Calculated properties

r2SCAN run on covellite CuS (P63/mmc), neutral S vacancy (4-fold site), 36-atom cell, S-rich (remark: doubtful: it includes the strain energy of another functional's geometry) finished: ΔE_f = 1.76 eV
PBEsol run on PbPdCa (P6̄2m), gold dopant on a palladium site (next to 3 Ca and 6 Pb), Au doping level: 16.7% finished: density of states N(E) averaged over approximately E_F ± 0.4 eV = 0.456 states/eV per atom
PBE run on In3NPAs (P3m1), neutral As vacancy, 24-atom cell, from the pure elements finished: ΔE_f = 1.29 eV
PBEsol run on orthorhombic NiGe, (110) slab, 8.7 Å thin film finished: E_surf = 1.79 J/m²
PBE run on TiSi, slab model of the (010) surface, around 13 angstroms thick, outermost titanium swapped out for hafnium finished: WF = 3.38 eV
PW91 run on Au₂Nb₃, slab model of the (001) surface, around 8 angstroms thick, outermost gold swapped out for cadmium finished: density of states N(E) averaged over approximately E_F ± 0.2 eV = 0.922 states/eV per atom
PBE run on CoTe2 (Pa-3), (110) surface, 4.4 Å film finished: density of states N(E) averaged over approximately E_F ± 0.2 eV = 0.920 states/eV per atom
HSE06 run on Al₂InP₃ (P3m1), neutral aluminum vacancy (site 2 of 2), 24-atom host supercell (remark: doubtful: the moment doesn't fit the electron count, so bands are partly filled on this k-mesh) finished: calculated largest gap near E_F = 1.074 eV, calculated ε(lowest unoccupied) − ε(highest occupied) = 0.000 eV, net spin magnetisation per cell = 1.501 μ_B, highest spin moment of any atom = 0.219 μ_B
PBEsol run on NaAgO (I4/mmm), (110) surface, 19.9 Å film finished: CBM depth below vacuum = 2.59 eV
PBEsol run on B1 SrS, (110) slab, 8.5 Å thin film finished: valence band maximum below the vacuum level = 4.21 eV
PBE run on hcp Cu (P6₃/mmc), (0001) slab, 10.3 Å thin film finished: density of states N(E) averaged over approximately E_F ± 0.2 eV = 0.354 states/eV per atom
PBE run on Pb4Al2TaNbO12 (I4/mmm) finished: calculated energy band gap = 1.09 eV
r2SCAN run on MgZn3O4 (Pm-3m) finished: energy relative to the composition-weighted average of ZnO and MgO in their Fm3̄m forms = -2.711 meV/atom
HSE06 run on Ti₃Sr₂BaO₉ (P3̄m1), neutral titanium vacancy (site 1 of 2), 30-atom host supercell finished: calculated ε(lowest unoccupied) − ε(highest occupied) = 1.237 eV, net spin magnetisation per cell = 4 μ_B, highest spin moment of any atom = 0.580 μ_B
PBEsol run on B20 RhGe (P2₁3), (001) slab, 4.9 Å thin film (remark: doubtful) finished: density of states N(E) averaged over approximately E_F ± 0.2 eV = 0.384 states/eV per atom
PBEsol run on AlGa₂N₃ (P3m1), (112̄0) slab, 9.5 Å thin film finished: average nearest-neighbor distance = 1.877 angstrom, film thickness measured between the outermost atomic centers = 8.040 angstrom, shortest interatomic distance = 1.795 angstrom